## YSc3Pt4Ag4 (#8)
PET-MAD-S 1.6 (machine-learned potential) results
volume: 18.5 Å3/atom